With rev-vdW-DF2//r²SCAN+rVV10, we obtain for the etch step (*O)3Si(OH) + H2O(g) → (*O)2Si(OH)2 + *OH (H2O breaking the Si-O back bond) on amorphous SiO2 surface bearing 1.4 free OH groups per square nanometer (Si site with initial Si-O bond lengths of 1.62, 1.63, 1.65 and 1.66 Å, cleavage of the 1.66 Å bond, 1.45 nm² surface cell) (remark: not checked against measurements; one patch of a glass that a learned potential made; one site of one small amorphous model; the surface is metastable, as it has a lower form) a ΔE_ads prior to reaction (< 0 when bound) of -0.70 eV and an energy of the product state with respect to the non-interacting reactants of -1.47 eV.
Calculations on the etch step (*Si)2(*SiH)SiI + HI(g) → (*Si)(*SiH)SiI2 + *SiH (HI breaking the Si-Si back bond) on Si(100)-(2×1), with one H on each dimer atom (1.18 nm² cell) with rev-vdW-DF2//r²SCAN+rVV10 (remark: not checked against measurements) yield a ΔE_ads prior to reaction (< 0 when bound) of -0.22 eV, an energy of the product state with respect to the non-interacting reactants of 0.84 eV and a reaction energy ΔE at the best site identified (product minus isolated reactants) of 0.04 eV.